First-principles data

[PBEsol + Boltzmann transport with a constant mean free path] Pt₂Ta (Cmcm), r2SCAN structure, axes c < b < a (remark: the same calculation in r2SCAN missed its lab check): ordinary low-field Hall coefficient R_H for B ∥ a at 295 K (negative for electrons) = 2.47 ×10⁻¹⁰ m³/C, ordinary Hall coefficient R_0 at 295 K in a weak field parallel to b (negative for electron-like carriers) = 0.140 ×10⁻¹⁰ m³/C, R_H (ordinary, B → 0, B ∥ c, T = 295 K, negative if electron-like) = 1.07 ×10⁻¹⁰ m³/C, directional mean of the ordinary Hall coefficient for ω_cτ ≪ 1 at 295 K (R_H < 0 for electrons) = 1.23 ×10⁻¹⁰ m³/C
[LAK ΔSCF on r2SCAN geometries] amorphous phase of InGaZnO₄ (270 K/ps quench), O atom (neighbours Ga at 1.85 Å (which has 4 O), Ga at 1.96 Å (4 O), Zn at 2.00 Å (4 O); 2.29 Å from the defect) at an O vacancy (charge +2; the missing O was bonded to 1 In, 1 Ga and 1 Zn; nearest metals In at 1.9 Å, Zn at 2.0 Å, Ga at 2.5 Å, Ga at 3.1 Å and Ga at 3.3 Å) (remark: not checked against measurements; a learned potential made the glass; without the cell's charged background, about 0.2 eV higher per unit of positive charge): O 1s core-level binding energy shift relative to the O average in the defect-free film = 0.89 eV
[HISS] fluorine interstitial (F_i) in a-In-Ga-Zn-O with In:Ga:Zn = 2:2:1, at a site where it rests at charge -1 as a fluoride ion, with F bonded to Ga at 1.96 Å, Ga at 2.15 Å, Fermi level at the conduction band minimum, against ½F2 (remark: a learned potential made the glass; not checked against measurements; one site in one model): E_f (q = -1) = -3.41 eV
[HSE06 + Boltzmann transport with a constant mean free path] InNi₂Ti₂ (P4₂/mnm), r2SCAN structure (remark: the same calculation in r2SCAN missed its lab check; so anisotropic that a polycrystal's value can lie far from the mean): ordinary low-field Hall coefficient R_H for B ∥ a at 295 K (negative for electrons) = 4.57 ×10⁻¹⁰ m³/C, R_H (ordinary, B → 0, B ∥ c, T = 295 K, negative if electron-like) = 8.80 ×10⁻¹⁰ m³/C, directional mean of the ordinary Hall coefficient for ω_cτ ≪ 1 at 295 K (R_H < 0 for electrons) = 5.98 ×10⁻¹⁰ m³/C
[PBE0-D3(BJ)//ωB97X-D3(BJ)] gas-phase dissociative ionization e⁻ + InMe(hfac) → In(hfac)⁺ + CH3 + 2 e⁻, hfac: hexafluoroacetylacetonato (remark: not checked against measurements): thermochemical threshold at 0 K = 9.55 eV
[ωB97M-V//ωB97X-D3(BJ)] CrS⁻ formation by gas-phase elimination of atomic S from CrS₂⁻ (remark: not checked against measurements; the double hybrid and the other functionals disagree; spin-contaminated): dissociation energy (T = 0 K) = 4.77 eV
[r2SCAN+rVV10] a free-standing (100) film of 8 cation layers cut from tetragonal (P42/nmc) HfO2, indexed on a 3.6 × 3.6 × 5.2 Å cell, with 1 HCl taken up on each face per 37 Å² cell (remark: not checked against measurements; rough, as the bare film leaves this phase): E_ads per HCl on the clean slab (negative if exothermic) = -2.053 eV
[optB88-vdW//rev-vdW-DF2] elementary step HCN* → CH* + N* on CH-precovered Ir(111) (5.8 CH/nm²), 1.03 nm² cell (remark: the same calculation in rev-vdW-DF2 missed its lab check on clean surfaces' barriers): reaction barrier measured from the adsorbed reactant = 1.46 eV, reverse barrier referenced to the products adsorbed separately = 1.80 eV, E_TS relative to the gas-phase reactant = 0.57 eV, E_TS(covered) − E_TS(clean), both relative to the gas phase = 0.91 eV
[optB88-vdW//rev-vdW-DF2] CH₂CCH* + O* → CHCCH* + OH* on W(110) (remark: the same calculation in rev-vdW-DF2 missed its lab check): transition-state energy relative to the separately adsorbed reactants = 1.83 eV
[r2SCAN] P-for-Ti substitution at the (113) twin interface in TiSi₂ with the C54 structure, one solute atom per 0.72 nm², with a the shortest axis and c the longest (remark: not checked against measurements; the solute relaxes over 1 Å off that site): energy of the solute at its most stable segregation site minus that on a substitutional site in bulk TiSi₂ = -2.46 eV
[r2SCAN+rVV10] a Si dangling bond (backed by two Si and one O) near the interface of HfSiO4 on Si(001), 0.7 Å into the Si from interface 1, the upper (001) face of Si against HfSiO4, total charge 0, reaction: Si• + H2 → Si-H + H (remark: one path at one site in one model; the released atom ends up bonded, not free; the same calculation in HSE06 missed its lab check): forward reaction barrier = 0.64 eV
[r2SCAN+rVV10] pristine AlN(112̄0), reaction GaCH3(g) → GaCH3* (adsorption of a growth species), 1.07 nm² cell: shortest bond from the adsorbed Ga to the surface's N = 2.03 Å, shortest bond from the adsorbed Ga to the surface's Al = 2.61 Å, shortest bond from the adsorbed C to the surface's Al = 2.13 Å